Simulation summary

According to LDA, Ba₂PdO₄ [Cmmm, no. 65] has a min. optical phonon freq. at Γ (imag. as negative) of 67.28 cm⁻¹.